DFT results

Crystal & Symmetry & Case & measured & Functional & Remark & Electron affinity (EA) [eV] \\
\hline
(1 0 0) cotunnite-type europium(II) chloride surface & - & Cl termination above Cl and 2 Eu, from the bulk band edges & - & r2SCAN+rVV10 & - & 2.69 \\
Rh2S3 & Pbcn & (010) surface, ending in S over 2 S, from the bulk band edges & - & DFT-r2SCAN & - & 5.39 \\
ilmenite-type LiNbO3 & R-3 & (10-14) surface, ending in O over 2 O, from the bulk band edges & LiNbO3 (R3c): electron affinity = 1.5 eV & DFT-r2SCAN & - & 3.46 \\
(1 0 0) MgCdTe$_2$ surface & #26 & CdTe termination above MgTe, from the bulk band edges & - & r2SCAN+rVV10 & - & 3.81 \\
(10$\bar{1}$0) Ba$_4$Ge$_3$S$_9$Cl$_2$ surface & #173 & S (out of BaS) termination above half a layer of Cl, Ba (out of BaS) and S, from the bulk band edges & - & r2SCAN+rVV10 & - & 3.81 \\
C6H8Cl2O4Pb2 & P21/c & (011) surface, ending in Cl over Cl, half a plane of Pb, H, HO, H5O, C, PbH, C3O, C, CO and Cl, from the bulk band edges & - & DFT-HSE06 & - & 2.93 \\
(0 1 0) Ba$_8$Ni$_6$N$_7$ surface & #15 & 2 Ba termination above 2 N, from the bulk band edges & - & DFT-HSE06 & - & 1.90 \\
Cu2NiO3 & Pmmn & (001) surface, ending in Ni over O and 2 Cu, from the bulk band edges & - & r2SCAN+U & - & 2.97 \\
(H3O)2ZrF6 & C2/c & (11-2) surface, ending in F over H, from the bulk band edges & - & r2SCAN+rVV10 & - & 2.59 \\
(1 1 0) Ca$_2$Sb$_2$O$_2$Se$_3$ surface & #12 & Se termination above SbO, from the bulk band edges & - & DFT-HSE06 & - & 3.74 \\
Ir3Si7 & Im-3m & (110) surface, ending in Si over IrSi2, from the bulk band edges & - & DFT-r2SCAN & - & 4.26 \\
HoVO4 & I41/amd & (101) surface, ending in Ho over 2 O, from the bulk band edges & - & DFT-HSE06 & 4f levels left out & 2.33 \\
(0 2 1) palladium selenate surface & #15 & O termination above half a layer of Pd and Se, from the bulk band edges & - & DFT-HSE06 & - & 4.85 \\
(1 $\bar{1}$ 0) C$_{18}$H$_{12}$F$_4$MnN$_2$O$_6$ surface & #2 & half a layer of H termination above H, 2 O (out of CO$_2$), F (out of CF), C (out of CH) and C, from the bulk band edges & - & r2SCAN+rVV10 & - & 3.69 \\
(0001) lanthanum dioxymonocyanamide surface & #164 & O termination above La, from the bulk band edges & - & DFT-r2SCAN & - & 1.43 \\
C6H8ClCuN2 & C2/c & (100) surface, ending in H2Cl over 2 C, from the bulk band edges & - & DFT-HSE06 & - & 3.69 \\
(1 0 $\bar{1}$) yttrium metaphosphate surface & #11 & 2 O termination above 2 O (out of P$_2$O$_2$), O, 2 P (out of P$_2$O$_2$), PO, 2 O and 2 O, from the bulk band edges & - & DFT-r2SCAN & - & 3.55 \\
(1 $\bar{1}$ 0) AuSc$_3$O$_6$ surface & #2 & half a layer of O termination above O, from the bulk band edges & - & DFT-HSE06 & - & 4.51 \\
(1 0 0) lithium manganese sulfate surface & #14 & O (out of SO) termination above S (out of SO) and O, from the bulk band edges & - & DFT-HSE06 & - & 3.33 \\
Sm3MnAlS7(10-10) surface & P6_3, No. 173 & terminated by a half-occupied layer of Mn, with 2 S beneath, from the bulk band edges & - & DFT-HSE06 & 4f levels left out & 2.65 \\
Ba3Se4I2 & C2/c & (001) surface, ending in half a plane of Se over I, from the bulk band edges & - & DFT-HSE06 & - & 3.55 \\
(1 0 0) Sr$_8$PtSi$_2$O$_{14}$ surface & #5 & O termination above O and Sr, from the bulk band edges & - & DFT-r2SCAN & - & 1.50 \\
(1 0 1) Hf$_2$Pd$_2$InSb surface & #122 & half a layer of Pd termination above HfSb, from the bulk band edges & - & DFT-r2SCAN & - & 3.70 \\
(1 3 1) Mg$_5$ZnO$_6$ surface & #12 & Mg$_5$ZnO$_6$ termination above Mg$_5$ZnO$_6$, from the bulk band edges & - & DFT-HSE06 & - & 0.41 \\
(0 1 0) Cu$_2$SiSe$_3$ surface & #9 & CuSiSe$_2$ termination above CuSe, from the bulk band edges & - & DFT-r2SCAN & - & 4.33 \\
(1 0 0) potassium difluorophosphate surface & #62 & half a layer of F termination above PO$_2$, F, K, half a layer of F and K, from the bulk band edges & - & DFT-r2SCAN & - & 2.38 \\
Sc7Cl12 & R3 & (10-10) surface, ending in Cl over Cl, Cl, Sc (out of ScCl), Cl, Sc, Cl, ScCl and Sc, from the bulk band edges & - & DFT-HSE06 & - & 3.25 \\
(0 1 1) KDy(SO$_4$)$_2$·H$_2$O surface & #14 & H termination above 2 O (out of O$_2$H), half a layer of K$_2$O$_2$H$_2$, H (out of O$_2$H) and O, from the bulk band edges & - & DFT-r2SCAN & 4f levels left out & 0.90 \\
(1 1 1) ScCrF$_6$ surface & #225 & half a layer of Cr termination above 3 F, from the bulk band edges & - & r2SCAN+U & - & 5.06 \\
(0 0 1) KNaEuNbO$_5$ surface & #129 & half a layer of K termination above O, from the bulk band edges & - & DFT-HSE06 & - & 1.73 \\
Ag2MgSnS4 & I-4 & (110) surface, ending in half a plane of AgMg over S, from the bulk band edges & - & DFT-r2SCAN & - & 5.24 \\
(1 1 0) zinc orthoborate surface & #2 & ZnO termination above ZnO$_2$, from the bulk band edges & - & DFT-r2SCAN & - & 3.60 \\